Calculated properties

formula & system & method & remark & per-cell reduction in infrared intensity IIR, from peak height as a single-line equivalent [km/mol] \\
\hline
amorphous SiO2 surface with 4.1 OH groups per nm² & loss peak (mostly the O-H stretch of hydrogen-bonded OH bonded to Si; the lower in wavenumber of 2 such) in the infrared difference spectrum (after less before, reacting groups only, field normal to the surface, 20 cm-1 line width) of the step O-H* + O-Hf(OH)3* → (O)2Hf(OH)2* + H2O (earlier: HfCl4 binds at O-H and loses Cl as HCl, then H2O replaces the grafted group's Cl with OH, releasing HCl (three times)), lateral cell size 1.5 nm² & r2SCAN+rVV10 & not checked against measurements; one small patch, and a learned potential made the glass; the product may have lower forms & 520 \\